Formula, Space group, Case, Method, Remark, Surface energy [J m⁻²]
In2Al2AsSb3, P3m1, "(11-20) face, 8.8 Å thin film", hybrid DFT (HSE06), doubtful: it includes the strain energy of another functional's geometry, 0.45
Cd3Zn2SSe4, R3m, "(11-20) surface, 8.3 Å film", DFT (r2SCAN), -, 0.36
CrRh8, I4/mmm, "(110) face, 11.3 Å thin film", r²SCAN+rVV10, -, 2.92
TiCo6Al5, Cmmm, "(010) surface, 12.0 Å film", DFT-PBEsol, -, 2.20
CsAcS2, R-3m, "(11-20) face, 6.6 Å thin film", SevenNet-l3i5 (machine-learned potential), -, 0.49
PdAu3In3Sn3, P3m1, "(11-20) face, 4.4 Å thin film", DFT-PBEsol, -, 0.79
beta-uranium disilicide, -, "(11-20) face, 8.0 Å thin film", PBEsol+SOC, "doubtful: differences from other cells or methods may come from unequal k-meshes, smearings or other settings", 1.55
AgAl, P21/m, "(001) surface, 6.6 Å film", r²SCAN+D3(BJ)-ATM+SOC, doubtful: it includes the strain energy of another functional's geometry, 1.05
alpha-lithium azide, -, "(010) face, 8.2 Å thin film", r²SCAN+rVV10, -, 0.37
CoAsTe, P213, "(001) face, 11.8 Å thin film", DFT (r2SCAN), -, 0.86
Cu2AlBSe4, I-4, "(100) face, 13.4 Å thin film", hybrid DFT (HSE06), -, 0.84
FeCo4, I4/m, "(110) face, 13.2 Å thin film", hybrid DFT (HSE06), doubtful: it includes the strain energy of another functional's geometry, 2.37
W7Co6, R-3m, "(10-11) face, 12.2 Å thin film", r²SCAN+rVV10, doubtful: it includes the strain energy of another functional's geometry, 3.96
HfInSe2, R3m, "(11-20) face, 3.6 Å thin film", SevenNet-l3i5 (machine-learned potential), -, 0.29
Cd2HgS2Se, Cmc21, "(100) face, 18.9 Å thin film", DFT (LDA), doubtful: it includes the strain energy of another functional's geometry, 0.45
alpha-thorium tetrachloride, -, "(110) face, 9.1 Å thin film", r²SCAN+SOC, -, 0.22
V3Mo2Ru, Cmmm, "(010) face, 6.4 Å thin film", DFT-PBEsol, -, 3.07
Nb3Ru4Cu, I4/mmm, "(100) face, 4.4 Å thin film", hybrid DFT (HSE06), doubtful: it includes the strain energy of another functional's geometry, 2.50
MgSc3Pd2, P4/mmm, "(110) surface, 7.1 Å film", hybrid DFT (HSE06), doubtful: it includes the strain energy of another functional's geometry, 1.24
TmCo2Ge2, I4/mmm, "(100) face, 3.9 Å thin film", DFT (r2SCAN), doubtful: the cell isn't fully relaxed, 1.57
potassium dichloroiodate, C2/c, "(001) face, 13.0 Å thin film", DFT (r2SCAN), -, 0.08
IrB3, P63/mmc, "(11-20) surface, 7.3 Å film", DFT (LDA), doubtful: it includes the strain energy of another functional's geometry, 2.36
KSr2RuO5, Immm, "(010) face, 6.1 Å thin film", DFT-PBEsol, not the ground state, 0.88
HfTi4N4, I4/m, "(001) face, 4.2 Å thin film", SevenNet-0 (machine-learned potential), -, 1.43